Within r2SCAN ΔSCF on r2SCAN+rVV10 geometries, a Br atom (bonded to H, and to Al of the surface; donating an H bond to F) of intact adsorbed HBr on amorphous Al2O3 with 7.2 F per nm² (coverage 0.90 per nm²) (remark: not checked against measurements; one small patch, and a learned potential made the glass; the surface is metastable, as it has a lower form; a bond of the surface opens) is found to have a core-level Br 3d5/2 binding-energy shift (relative to Br bonded to H in gaseous HBr) of -0.30 eV, an initial-state part of the Br 3d5/2 shift (relative to Br bonded to H in gaseous HBr) of 1.10 eV and a final-state (screening) part of the Br 3d5/2 shift (relative to Br bonded to H in gaseous HBr) of -1.40 eV.
Within r2SCAN-D4/SMD//B3LYP-D4, the aqueous cleavage of the Si-O bond of Si(OH)2-O in the ring Si(OH)2O(SiH2O)3 (a cluster model of SiO2) by H3PO4 (3 further explicit waters, etchant at 1 mol/L, associative path) (remark: this method missed its lab check; in ωB97M-V/SMD it lies below a neighboring minimum, so is no barrier from that side) is found to have a Gibbs energy of the third transition state relative to the separated reactants (Si-O breaks, 25 °C) of 62.7 kJ/mol.
the gas-phase dissociation Rh(CO)(PMe3)⁺ → Rh(PMe3)⁺ + CO was studied in ωB97M-V//ωB97X-D3(BJ) (remark: not checked against measurements), where its dissociation energy at 0 K equals 1.56 eV.
A defect pair of C at an interstitial site and O at an interstitial site in diamond cubic elemental silicon (net spin 1 μB at charge +1 and 0 μB at charge 0) was studied in HSE06 (remark: such values missed their lab check), where its emission width at 0 K (electron capture at charge +1) equals 0.14 eV and its emission width at 0 K (hole capture at charge 0) equals 0.14 eV.
Rh at an interstitial site in monoclinic hafnium(IV) oxide (P2₁/c) (net spin 0 μB at charge +1 and 1 μB at charge 0) was studied in HISS (remark: one charge is never the lowest (negative U)), where its mass-weighted displacement ΔQ between the charge states (+1/0) equals 4.86 amu^½ Å and its largest displacement of an atom between the charge states (+1/0) equals 0.38 Å.
Within r2SCAN ΔSCF, a Ga atom (neighbours O at 1.83, 1.87 and 1.94 Å; H at 1.56 Å; nearest metal Zn at 2.85 Å; 1.56 Å from the defect) at an O vacancy holding two H (charge 0; as two H on metals; the missing O was bonded to 3 Ga; nearest metals Ga at 1.6 Å, Ga at 2.2 Å, Ga at 3.1 Å, Zn at 3.2 Å and Ga at 3.3 Å) in amorphous GaZnO_x (Ga/Zn = 2/1) (remark: not checked against measurements; a learned potential made the glass) is found to have a core-level Ga 2p binding-energy shift (relative to its element's mean in the defect-free film) of 0.11 eV.
Cl_O in a-InGaZnO₄ (at an O site originally bonded to Ga at 1.83 Å, In at 2.11 Å, In at 2.18 Å, In at 2.27 Å) was studied in DD-PBE0 (remark: a learned potential made the glass; not checked against measurements; one site in one model; a lower form of another sort isn't counted), where its reaction energy of filling the O vacancy (negative if favourable) (from ½Cl2, charge 0 when empty and +1 when filled, Fermi level at the conduction band minimum) equals -0.38 eV and its reaction energy of filling the O vacancy (negative if favourable) (from ½Cl2, charge +2 when empty and +1 when filled, Fermi level at the conduction band minimum) equals -1.79 eV.
a substrate-free ZrO₂ film with a thickness of 8 cation layers, cut parallel to the (011) plane of the polar Pca21 crystal (polar axis c, with 2 × (F⁻ added on the positive face and O replaced by F on the negative face) per 38 Å² cell) was studied in one-shot HSE06 on r2SCAN+rVV10 orbitals and geometries (remark: not checked against measurements), where its energy of the crystal that it was cut from relative to the bulk monoclinic (P21/c) phase equals 62.4 meV per cation.
The reaction HCl(g) → HCl(surface, split or whole) on NH₂/NH-bearing a-Si₃N₄ + 3.4 HCl(ads)/nm² in a rearranged geometry (1.16 nm² cell) was studied in RPBE//r2SCAN+rVV10 (remark: not checked against measurements; a rebuilt layer, which a real surface needn't reach; its edge-sharing tetrahedra may be unusually reactive; one patch of a glass that a learned potential made), where its mean reaction energy (from zero up to this coverage) equals -1.17 eV and its mean reaction energy (from 1.7 per nm² up to this coverage) equals -1.07 eV.
Within r2SCAN, a substitutional La impurity at the Zr site in ordered Hf₀.₅Zr₀.₅O₂ (Cmmm) is found to have a unpaired electrons (charge 0) of 1 and a unpaired electrons (charge -1) of 0.0.
Within transition-state theory on ωB97M-V//r2SCAN+rVV10, the reaction O-H* + VOCl3 → O-VOCl2* + HCl (first ligand exchange) on silanol-terminated SiO₂(101) in the α-cristobalite structure, αOH = 4.9 OH/nm² (single silanols only) (1.63 nm² cell) (remark: r2SCAN+rVV10 missed its lab check on barriers) is found to have a log10 of the rate constant of crossing the barrier in s⁻¹ (from the adsorbed state, 300 °C) of 7.2 and a log10 of the rate constant of crossing the barrier in s⁻¹ (from the adsorbed state, 400 °C) of 7.9.
Within r2SCAN, an In atom (bonded to 5 O; 3.09 Å from the defect) at interstitial H (charge +1; as a hydroxyl; nearest metals Zn at 2.4 Å, Zn at 2.4 Å, In at 2.5 Å, Zn at 2.8 Å and In at 2.9 Å) in amorphous In-Ga-Zn oxide (In:Ga:Zn = 5:1:6) (remark: such values missed their lab check, which had only other elements; a learned potential made the glass; the sign means little, as η is near 1) is found to have a quadrupole coupling C_Q of ¹¹⁵In of 139 MHz and a field-gradient asymmetry η of 0.96.
the gas-phase ion-pair formation e⁻ + TaF5(NCMe) → TaF4(NCMe)⁺ + F⁻ + e⁻ (NCMe: acetonitrile) was studied in ωB97M-V//ωB97X-D3(BJ) (remark: not checked against measurements), where its thermochemical threshold energy at 0 K equals 8.95 eV.
a single Al adatom at a close-packed step of Mo(110) was studied in transition-state theory on PBEsol with r2SCAN+rVV10's prefactor (remark: the same calculation in r2SCAN+rVV10 missed its lab check on barriers), where its rate per path of hopping on the terrace (25 °C) equals 33000 s⁻¹, its rate per path of hopping on the terrace (100 °C) equals 1.4e+06 s⁻¹, its rate per path of hopping on the terrace (250 °C) equals 1e+08 s⁻¹ and its rate per path of hopping on the terrace (400 °C) equals 1.1e+09 s⁻¹.
Within r2SCAN, H at an interstitial site in amorphous In-Ga oxide (In:Ga = 3:1 at. ratio) (charge -1, with H bonded to In at 1.77 Å, In at 2.18 Å, and 2.21 Å from the nearest O) (remark: a learned potential made the glass; this method's wavenumbers just missed their lab check) is found to have a highest harmonic wavenumber of H of 1711 cm-1 and a Bader charge of H of -0.42 e.
Si nitride Si-N bond cleavage by HF + H₃O⁺ (Si(NHSiH₃)₂(NH₂)-NH₂ cluster, water as solvent) (3 further explicit waters, etchant at 1 mol/L, its parts already together, associative path) was studied in r2SCAN-D4/SMD//B3LYP-D4 (remark: this method missed its lab check; in ωB97M-V/SMD it lies below a neighboring minimum, so is no barrier from that side), where its Gibbs energy of the second transition state relative to the separated reactants (2 H transfers, 25 °C) equals -68.8 kJ/mol.
dissociative electron capture by gaseous SnH₂(AsH₃) to give SnH(AsH₃)⁻ and atomic hydrogen was studied in ωB97M-V//ωB97X-D3(BJ) (remark: not checked against measurements), where its thermochemical threshold energy at 0 K equals 1.85 eV.
O at the (112̄1)[11̄00] symmetric tilt grain boundary of hcp Ru (one solute atom per 0.84 nm²) was studied in PBEsol (remark: only its sign in r2SCAN was checked against measurements), where its Rice-Wang change in the work of separation per solute atom (negative if embrittling) (solute left where the cleavage finds it) equals -3.81 eV.
Within r2SCAN on r2SCAN+rVV10 geometries, the reaction Si-O + NH3 → Si-NH2 + H-O of one molecule with one Si-O bond in Si₂₇C₁₈O₄₅H₅₄ model of porous organosilicate glass (SiCOH) with two methyls for every three silicon atoms (at one 1.64 Å bond picked for a low transition state, with the attacked Si bonded to 3 O and 1 C, and the leaving O to 2 Si at an angle of 131° to the bond) (remark: barely checked against measurements; the glass is a bond-switching model; probably about 0.2 eV too low, to judge by coupled cluster on molecules) is found to have a transition-state energy (relative to the free gas and the empty glass) of 1.16 eV and an activation barrier (from the molecule's lowest state beside the bond) of 1.35 eV.
Within LAK + Boltzmann transport with a constant mean free path, Cu₄CsS₃ (P4/mmm) (r2SCAN structure) (remark: the same calculation in r2SCAN missed its lab check; so anisotropic that a polycrystal's value can lie far from the mean) is found to have an ordinary weak-field Hall coefficient at 295 K (negative if electron-like) (field along a) of 4.22 ×10⁻¹⁰ m³/C, an ordinary weak-field Hall coefficient at 295 K (negative if electron-like) (field along c) of 7.95 ×10⁻¹⁰ m³/C and an ordinary weak-field Hall coefficient at 295 K (negative if electron-like) (averaged over directions) of 5.46 ×10⁻¹⁰ m³/C.
the aqueous reaction Si(NH₂)₃-NH₂ + HF + H₃PO₄ (Si–N cleavage, silicon nitride cluster model) (3 further explicit waters, etchant at 1 mol/L, its parts already together, an alternative to the lowest path found, associative path) was studied in PBE0-D3(BJ)/SMD//B3LYP-D4 (remark: this method missed its lab check; ωB97M-V's Si-N barriers are far below those from measured etch rates), where its Gibbs energy barrier at 25 °C (largest rise from the reactants or any minimum reached first) equals 109.7 kJ/mol.
Within HSE06 on r2SCAN geometries, an O atom (bonded to 2 In and 2 Zn at 1.99 to 2.09 Å) in amorphous phase of In-Ga-Zn-O with 1:1:2 cation stoichiometry (defect-free, quenched sample 2) (remark: such values missed their lab check; a learned potential made the glass; the sign means little, as η is near 1) is found to have a quadrupole coupling C_Q of ¹⁷O of -2.26 MHz.
Within r2SCAN+rVV10//rev-vdW-DF2, the surface reaction CHNH₂_ads → CNH₂_ads + H_ads on NiSi(111), Ni/Si termination (remark: the same calculation in rev-vdW-DF2 missed its lab check) is found to have an activation barrier from the adsorbed reactant of 1.48 eV.
the gas-phase reaction Cr(iPr-fmd)3 → Cr(iPr-fmd)2 + iPr-fmd (iPr-fmd: N,N'-diisopropylformamidinato) was studied in r2SCAN-D4//PBE0-D3(BJ) (remark: not checked against measurements), where its bond dissociation enthalpy at 298 K equals 296.0 kJ/mol.